KFeMo2O8(10-10) surface [P-3m1], 4.9 Å thick layer by HSE12 (remark: doubtful: the run may have ended in a false, metastable or unconverged electronic or spin state) → conduction band minimum below the vacuum level 3.48 eV
TiS2I2, point defect Hf_Ti in a sheet, 1 of 8 replaced by DFT (PBEsol) → conduction band minimum below the vacuum level 5.00 eV
HgGaTeI [P3m1], nanosheet, 2L by optB88-vdW (remark: doubtful) → conduction band minimum below the vacuum level 3.96 eV
Li2UBr6 [P-31c], sheet, 2 layers by HISS (remark: not the ground state) → conduction band minimum below the vacuum level 4.26 eV
KAuSe(100) surface [Cmcm], 9.7 Å thick layer by DFT-LDA → conduction band minimum below the vacuum level 3.06 eV
Rb2TeO2F4(110) surface [C2/m], 15.6 Å thick layer by r2SCAN+D4 → conduction band minimum below the vacuum level 1.99 eV
Ba2TeH2(100) surface [I4/mmm], 13.0 Å thick layer by r2SCAN meta-GGA → conduction band minimum below the vacuum level 1.62 eV
Ag2GeSSe2(100) surface [Cmc21], 6.1 Å thick layer by DFT (PBEsol) → conduction band minimum below the vacuum level 4.33 eV
YTaN2O(100) surface [Pnma], 11.4 Å thick layer by DFT (PBEsol) → conduction band minimum below the vacuum level 3.50 eV
Zr2TiS3Se3, point defect Sn_Zr (next to 3 S and 3 Se) in a sheet, 1 of 6 replaced by TM → conduction band minimum below the vacuum level 5.67 eV
vanadium(III) chloride [P-31m], nanosheet, 2L by r2SCAN+D3(BJ) → conduction band minimum below the vacuum level 6.09 eV
Ga3AlN2As2(010) surface [Cm], 7.1 Å thick layer by r2SCAN+SOC → conduction band minimum below the vacuum level 4.08 eV
cotunnite (lead chloride) [Pnma], (110)-oriented surface, 3.6 Å thick layer by HSE06 hybrid DFT → conduction band minimum below the vacuum level 2.85 eV
Mg2CdZnS4(010) surface [Cm], 4.0 Å thick layer by HSE06 hybrid DFT → conduction band minimum below the vacuum level 2.98 eV
silicon(001) surface [C2/m], H-capped slab of thickness 12.5 Å by DFT-LDA → conduction band minimum below the vacuum level 3.92 eV
BiSb3Se4Te2, sheet by HSE06 hybrid DFT → conduction band minimum below the vacuum level 4.68 eV
MgHg3Te4(11-20) surface [R3m], 4.6 Å thick layer by DFT (PBEsol) → conduction band minimum below the vacuum level 3.60 eV
CuIn2Se3Cl(010) surface [Cm], 8.2 Å thick layer by r2SCAN meta-GGA → conduction band minimum below the vacuum level 4.46 eV
Cd3S2Te(100) surface [Imm2], 8.5 Å thick layer by r2SCAN meta-GGA → conduction band minimum below the vacuum level 3.98 eV
Cd4SnS5(100) surface [I4/mmm], 7.7 Å thick layer by SOGGA → conduction band minimum below the vacuum level 4.48 eV
Pb3CdSSe3, sheet by r2SCAN meta-GGA (remark: doubtful) → conduction band minimum below the vacuum level 3.30 eV
AgIBr2(100) surface [C2/m], 11.0 Å thick layer by r2SCAN meta-GGA → conduction band minimum below the vacuum level 5.08 eV
Na2TiTeO6(11-20) surface [R-3], 5.4 Å thick layer by HSE06 hybrid DFT → conduction band minimum below the vacuum level 2.91 eV
BiSbSTe2 [Cm], nanosheet, 2L by HSE06@PBE (remark: doubtful) → conduction band minimum below the vacuum level 3.90 eV
ZrWO4(110) surface [I41/amd], 3.5 Å thick layer by HSE06 hybrid DFT (remark: doubtful) → conduction band minimum below the vacuum level 3.48 eV
uranyl metaborate [C2], nanosheet, 3L by LDA+U+SOC → conduction band minimum below the vacuum level 5.00 eV
KTaN2(110) surface [I-42d], 8.2 Å thick layer by HSE06 hybrid DFT → conduction band minimum below the vacuum level 2.19 eV
plutonium oxychloride(100) surface [P4/nmm], 3.9 Å thick layer by HSE06 hybrid DFT (remark: doubtful) → conduction band minimum below the vacuum level 2.58 eV
MgCdZnTe3(010) surface [Imm2], 8.9 Å thick layer by r2SCAN meta-GGA → conduction band minimum below the vacuum level 3.41 eV
W2Se3Te, sheet by r2SCAN meta-GGA (remark: doubtful) → conduction band minimum below the vacuum level 5.12 eV
Ba2HgPSb [P21/m], (010) surface, 11.7 Å film by DFT (PBEsol) → conduction band minimum below the vacuum level 3.15 eV
W2Mo3S2Se8 [Cm], nanosheet, 1L by r2SCAN+D3(BJ) → conduction band minimum below the vacuum level 3.93 eV